First-principles data

compound  symmetry  system  theory  remark  result
VPt4(110)  No. 87  13.0 Å thick film  r2SCAN  -  density of states within about 0.2 eV of the Fermi level 1.174 states/eV per atom
Ni5Ga2Si(100)  No. 139  3.6 Å thick film  r2SCAN  doubtful  density of states within about 0.2 eV of the Fermi level 0.697 states/eV per atom
Mg3Ru(100)  No. 139  6.1 Å thick film  HISS  doubtful: the cell's symmetry or starting geometry may have kept it from a lower structure  density of states within about 0.2 eV of the Fermi level 0.359 states/eV per atom
Sc2In3(100)  No. 83  10.6 Å thick film  r2SCAN+SOC  -  density of states within about 0.2 eV of the Fermi level 0.807 states/eV per atom
Au3Ag2CuIn2(010)  No. 8  7.5 Å thick film  r2SCAN  -  density of states within about 0.2 eV of the Fermi level 0.280 states/eV per atom
Rh2Cu5(110)  No. 15  8.3 Å thick film  HSE06  -  density of states within about 0.2 eV of the Fermi level 0.386 states/eV per atom
Rh4NiSi2(0001)  No. 166  13.1 Å thick film  vdW-DF-C09  -  density of states within about 0.2 eV of the Fermi level 0.946 states/eV per atom; spin polarisation near the Fermi level -19.36 %; largest spin moment on one atom 0.368 μB
SrIr4Ga2Ge4  -  slab cut parallel to the (001) plane, thickness t ≈ 9 Å (ordered-cell indices), Sn substitution at the outermost Ge sites  r2SCAN  doubtful  density of states within about 0.2 eV of the Fermi level 0.313 states/eV per atom